Calculated properties

[ωB97X-D3(BJ)] an intermediate of the gas-phase ligand exchange IrCl3 + AlI3 → IrCl2I + AlClI2, triplet, with both the old and the new bonds: net spin population on the first reactant fragment = 1.66
[ωB97X-D3(BJ)] complex of PtClF5 with SiH2ClF formed when PtF6 and SiH2Cl2 exchange ligands in the gas phase, spin multiplicity 3: net spin population on the first reactant fragment = 1.04